Computed values

Within HSE06, Ge2SbTe2Se (space group Pm, No. 6) (remark: doubtful: it includes the strain energy of another functional's geometry) is found to have a heat of formation of -0.03 eV per atom.

Aluminum on the silicon site (3-fold site) in Sc3Cu4Si4 (space group C2/m, No. 12) (sublattice concentration 1/12) was studied in HSE06, where its substitutional energy equals 1.09 eV.

Pd4In3Al (space group P4/mmm, No. 123) was studied in HSE12, where its density of states within about 0.2 eV of the Fermi energy equals 0.249 states/eV per atom.

The (110) surface of TiNiZnIn (space group F-43m) (8.7 Å film) was studied in MVS, where its CBM depth below vacuum equals 4.65 eV.

Zinc on the magnesium site in MgIrP (space group Pnma, No. 62) (sublattice concentration 1/8) was studied in vdW-DF-cx, where its density of states within about 0.4 eV of the Fermi energy equals 0.319 states/eV per atom.

Within LDA, a neutral vacancy on the arsenic sublattice in CsCuAs (space group C2/m, No. 12) (36 atoms/cell) is found to have a density of states within about 0.4 eV of the Fermi energy of 0.571 states/eV per atom.

HfZrSe2Te2 (space group Cm, No. 8) was studied in vdW-DF-cx, where its cell volume per atom equals 26.9 Å³ per atom.

Within HISS, a (10-10)-oriented Cr2Al surface (space group P-3m1, No. 164) (3.5-Å-thick slab) is found to have a density of states within about 0.2 eV of the Fermi energy of 0.496 states/eV per atom.

Within HSE06, a (100)-oriented LaNb2Al4 surface (space group I4/mmm, No. 139) (10.5-Å-thick slab) is found to have a theoretical VBM–CBM gap of 0.00 eV.

A (110) film of HgSb2 (about 10 Å thick, with P for the outermost Sb) was studied in PBEsol, where its mean nearest-neighbor separation equals 2.602 Å, its thickness between the outermost atoms equals 7.756 Å and its nearest-neighbour distance from a substitution site to the rest of the slab equals 2.540 Å.

a (110)-oriented TiAuZn2 surface (space group F-43m, No. 216) (6.6-Å-thick slab) was studied in BEEF-vdW (remark: doubtful: it includes the strain energy of another functional's geometry), where its E_surf equals 1.20 J/m2.

Within MACE-MPA-0 (machine-learned potential), Sr6MgAg (space group I4/mmm, No. 139) is found to have a Voigt–Reuss–Hill shear modulus of 8.42 GPa, an aggregate Young's modulus Y (VRH) of 21.29 GPa, an elastic stiffness coefficient c11 of 21.23 GPa, an elastic stiffness coefficient c12 of 11.65 GPa, an elastic stiffness coefficient c13 of 11.48 GPa and an elastic stiffness coefficient c33 of 24.34 GPa.

A two-dimensional crystal of HfSSe was studied in r2SCAN, where its reciprocal of the direction-averaged inverse hole effective mass equals 0.229 m_0.

Within r2SCAN, Ir2CoGe4 (space group C2/m) is found to have a theoretical VBM–CBM gap of 0.00 eV.

Within r2SCAN-L, a (10-10)-oriented Fr2BiF6 surface (space group P-3m1, No. 164) (11.4-Å-thick slab) is found to have a workfunction of 4.91 eV.

a (001)-oriented TiO2 surface (space group Pnma, No. 62) (18.1-Å-thick slab) was studied in Buckingham (force field), where its E_surf equals 0.73 J/m2. As measured, TiO2 (rutile, P42/mnm) has a mean surface energy of 2.2 J/m² (calorimetry).

Within MACE-MPA-0 (machine-learned potential), hafnium on the tantalum site in TaMnIr2 (space group P4/mmm, No. 123) (sublattice concentration 1/8) is found to have a substitutional energy of -0.60 eV.

FeSi (space group Pm-3m, No. 221) was studied in r2SCAN+SOC, where its density of states within about 0.4 eV of the Fermi energy equals 0.457 states/eV per atom.

Within HISS, the (110) surface of Pd2GeSi (space group P4mm) (4.8 Å film) (remark: doubtful: it includes the strain energy of another functional's geometry) is found to have an E_surf of 0.70 J/m2.

Tellurium on the phosphorus site in Ta4CoP (space group I422, No. 97) (sublattice concentration 1/4) was studied in HSE06, where its density of states within about 0.4 eV of the Fermi energy equals 0.362 states/eV per atom.

Within HSE06, mercury on the cadmium site (site 1 of 2) in MgCd3Te4 (space group Pmm2, No. 25) (sublattice concentration 1/12) is found to have a theoretical largest eigenvalue gap in the neighborhood of the Fermi level of 1.815 eV and a theoretical HOMO-LUMO energy gap ΔEHL of 1.815 eV.

A two-dimensional crystal of Hf3S4SeTe (space group Cm, No. 8) (2L) was studied in HSE06+D3, where its cleavage energy Ecl equals 0.24 J/m2.

The (010) surface of Ti3MoIr2 (space group Cmmm) (13.1 Å film) was studied in r2SCAN, where its mean nearest-neighbor separation equals 2.630 Å, its separation of the film's two opposite outermost atomic planes equals 10.96 Å and its shortest nearest-neighbor distance equals 2.557 Å.

Within HSE06, zirconium on the titanium site in Co2TiO4 (space group Imma, No. 74) (sublattice concentration 1/4) (remark: not the ground state; doubtful: it includes the strain energy of another functional's geometry) is found to have a substitutional energy of -0.52 eV.